Calculations on a Ta$_{W}$ center (next to 5 S and 1 Te) in a sheet of ordered WS$_{1.5}$Te$_{0.5}$ (1 in every 12 substituted) with PBEsol (remark: doubtful: the cell isn't fully relaxed) yield a vacuum work function of 5.78 eV. With HSE03, we obtain for the (110) surface of Hf2Zr2NbN5 in I4mm (9.0 Å film) a vacuum work function of 2.14 eV. With WC, we obtain for the (001) surface of PdAuCu3 in C2/c (4.3 Å film) a vacuum work function of 5.13 eV. With HSE06, we obtain for a (110)-oriented slab of AgAuCaSr (ca. 8 Å thick) a vacuum work function of 2.65 eV. Calculations on the CoNi$_{2}$Pd(100) surface in I-4m2 (5.4 Å thick) with rMS-RPBEl yield a vacuum work function of 4.54 eV. With r2SCAN, we obtain for the As$_{2}$CoLaNi(100) surface in I-4m2 (4.1 Å thick) a vacuum work function of 4.55 eV. Experiment gives YB6 (Pm-3m) a work function of 2.22 eV (extrapolated to 0 K; increases linearly with temperature, thermionic emission). With HISS, we obtain for the yttrium hexaboride(110) surface in Pm-3m (11.5 Å thick) a vacuum work function of 5.37 eV. Calculations on the MoTaW(100) surface in Fmm2 (4.8 Å thick) with r2SCAN yield a vacuum work function of 3.96 eV. Calculations on the IrSiY$_{2}$(010) surface in Amm2 (6.2 Å thick) with HSE06 yield a vacuum work function of 3.64 eV. Calculations on the (11-20) surface of CaRhSb2 in R3m (6.4 Å film) with PBEsol yield a vacuum work function of 3.83 eV. With LDA, we obtain for the Cu$_{2}$Nb(100) surface in I4/mmm (8.1 Å thick) a vacuum work function of 4.56 eV. With r2SCAN+SOC, we obtain for the CsCl-type CdLu(110) surface in Pm-3m (10.2 Å thick) a vacuum work function of 3.90 eV.